Formula  Case  Functional  Remark  Result
single-layer WSe2  one impact of a neutral 25 eV Kr atom, normal incidence, impact parameter 0.51 Å to a topmost Se and 1.48 Å to W at 1.7 Å below the top, T = 0 K  r²SCAN molecular dynamics  not checked against measurements; a longer run might end differently; one trajectory, not a mean  final number of broken substrate bonds 0.00
monolayer of WS2  one impact of a neutral 5 eV Cl atom, incident along the normal, on a line that passes 0.49 Å from S at the top and 1.42 Å from W 1.6 Å below the top, slab at 0 K  r²SCAN molecular dynamics  not checked against measurements; one trajectory, not a mean  final number of broken substrate bonds 0.00
fluorinated monoclinic HfO2(-111) with 18.3 × 10¹⁴ F atoms/cm²  one impact of a neutral 5 eV Cl atom, θ = 0°, impact point 0.1 Å from the uppermost Hf atom, impact parameter 0.54 Å to an F at +1.8 Å and 0.10 Å to an Hf at 0 Å relative to the top, Ts = 0 K  r²SCAN molecular dynamics  not checked against measurements; one trajectory, not a mean  final number of broken substrate bonds 0.00
bare α-quartz SiO2(0001), closed by siloxane bridges  one impact of a neutral 25 eV Ar atom, incident along the normal, aimed at a point 0.1 Å from the highest Si atom, on a line that passes 1.57 Å from O at the top and 1.51 Å from O 0.1 Å below the top, slab at 0 K  r²SCAN molecular dynamics  not checked against measurements; one trajectory, not a mean  final number of broken substrate bonds 0.00
Mo(110)-(2×1)-O, 0.5 ML O in threefold hollow sites  one impact of a neutral 50 eV Ar atom, incident at 30° from the normal, on a line that passes 0.18 Å from Mo at the top and 1.82 Å from O 1.1 Å above the top, slab at 0 K  r²SCAN molecular dynamics  not checked against measurements; one trajectory, not a mean  number of the slab's original bonds that stay broken between surviving atoms after relaxing 2; newly formed bond count in the slab among the atoms that remain, after relaxation 2